DFT results

| Formula | Symmetry | Case | Functional | Remark | a_iso(⁷³Ge) [MHz] | ⁷³Ge axial hyperfine parameter b (defined by A∥ = a + 2b) [MHz] |
|---|---|---|---|---|---|---|
| alpha-quartz GeO2 | P3121 | Y on Ge's site next to interstitial H, charge +1, spin 1/2, about C1 symmetry, nucleus: Ge with 4 O at 1.72 to 1.79 Å, 1.79 Å from the atom with the most spin | PBEsol on HSE06 geometries | a lower, rearranged state exists; the isotropic part lacks core polarization | 24.2 | 0.33 |